Calculated properties

Formula, Symmetry, Theory, Result
tetragonal LiSn4Tc, No. 140, r2SCAN+rVV10, shear modulus 41 GPa; elastic modulus 104 GPa
monoclinic BeMg15Nb32O96, No. 5, r2SCAN, computed band gap 4.06 eV